- SnCuTb₃S₇ (P6₃), F replacing S, site 6c at 0.12 0.26 0.58, in the growth that favours it most: r²SCAN with HSE06 band edges formation energy with Fermi level at valence band top (charge +1) 0.29 eV, formation energy with Fermi level at valence band top (charge -1) 4.29 eV